Simulation summary

formula & method & remark & refractive index at 1550 nm \\
\hline
amorphous Ge–Te–S (21 at.% Ge, 14 at.% Te and 65 at.% S) & r2SCAN with HSE06's shift & a learned potential made the glass & 2.356 \\